DFT results

crystal & symmetry & theory & result \\
\hline
VNi3Rh & Cm & r2SCAN & V/N 11.6 Å^3/atom \\
FeAl2Se4 & I-4 & r2SCAN & mean atoms-in-molecules (AIM) basin volume for Fe 14.8 Å^3; mean atoms-in-molecules (AIM) basin volume for Al 6.3 Å^3; mean atoms-in-molecules (AIM) basin volume for Se 36.0 Å^3 \\
KAgCeCl6 & P-31c & r2SCAN+rVV10 & potassium electric field gradient (Vzz) -0.27 ×10²¹ V/m²; potassium electric field gradient (EFG) asymmetry parameter 0.00; modulus of the potassium nuclear quadrupole coupling e²Qq/h 0.392 MHz; frequency of the uppermost K NQR line 0.196 MHz; silver electric field gradient (Vzz) 0.90 ×10²¹ V/m²; silver electric field gradient (EFG) asymmetry parameter 0.00 \\
Cs3K2PuF9 & P-3m1 & r2SCAN & Pu atomic magnetic moment μ(Pu) 3.50 μB \\
Ba2OTe & P4/nmm & r2SCAN+rVV10 & hole eff. mass (ab plane) 5.6 mₑ; effective mass of holes in the c direction 0.37 mₑ \\
MnC6O6N2H6S2F6 & P-1 & r2SCAN+U+rVV10 & 2p orbital population per N atom (occupied states) 3.7; band center ε_2p − E_VBM of occupied N states -3.75 eV; 1s orbital population per H atom (occupied states) 0.6; band center ε_1s − E_VBM of occupied H states -5.23 eV; 3p orbital population per S atom (occupied states) 1.4; band center ε_3p − E_VBM of occupied S states -6.76 eV \\
Cs2Pu(PO4)2 & P-3m1 & r2SCAN+U & average QTAIM charge of Cs 0.90 e; average QTAIM charge of Pu 2.67 e; average QTAIM charge of P 3.87 e; average QTAIM charge of O -1.53 e \\
Pd2Cu2AgAu2 & C2/m & r2SCAN & V/N 15.0 Å^3/atom \\